the reaction IrO(hfac)* → Ir(hfac)* + O* on Ir(100) (hfac: hexafluoroacetylacetonate) was studied in rev-vdW-DF2 (remark: this method puts whole depositions too far uphill), where its reaction energy (each species adsorbed separately) equals -0.04 eV.
Within rev-vdW-DF2, the reaction H2O2* → 2 OH* on Rh(111) precovered with 1.9 (Cp) per nm² (1.57 nm² cell) (remark: not checked against measurements) is found to have a reaction energy (each species adsorbed separately) of -2.75 eV.
Within RPBE//rev-vdW-DF2, HCOOH(ads) → HCO(ads) + OH(ads) on F-covered Ru(0001), initial F coverage 11.8 atoms nm⁻² (A = 1.02 nm²) (remark: not checked against measurements) is found to have a reaction energy (each species adsorbed separately) of 2.34 eV.